formula & space group & functional & energy of formation [eV per atom] \\
\hline
Rb$_4$TiO$_4$ & P$\bar{1}$, no. 2 & r2SCAN & -2.21 \\
Cs$_2$W$_3$P$_3$ & P$\bar{6}$m2, no. 187 & PBE & -0.30 \\
AgBa2O2I & R-3m & r²SCAN+rVV10 & -2.06 \\
sulvanite-type Cu$_3$VTe$_4$ & - & r²SCAN+rVV10 & -0.28 \\
ZrNiAl-type GdPdAl & - & r2SCAN & -0.85 \\
Si3BC3P & P3m1 & r2SCAN & -0.27 \\
CaPtF$_6$ & P$\bar{3}$1c, no. 163 & r²SCAN+rVV10 & -2.60 \\
Pd$_2$SnGe & P2$_1$/m, no. 11 & r2SCAN & -0.45 \\